Computed values

| crystal | space group | method | isotropic shear modulus μ (Hill approximation) [GPa] | Hill-averaged Young's modulus [GPa] | elastic tensor component C11 [GPa] | elastic tensor component C12 [GPa] | elastic tensor component C13 [GPa] | elastic tensor component C33 [GPa] |
|---|---|---|---|---|---|---|---|---|
| Ti₅WCo₄ | P4/mmm, No. 123 | SevenNet-l3i5 (machine-learned potential) | 22.42 | 64.36 | 202.4 | 144.8 | 151.2 | 193.3 |
| Zn₄Al₃ | P6₃/m, No. 176 | SevenNet-l3i5 (machine-learned potential) | 11.17 | 31.84 | 104.8 | 77.76 | 63.05 | 67.29 |